Calculated properties

- Li13ScHf5N12 (space group P31m): r²SCAN bulk modulus 141 GPa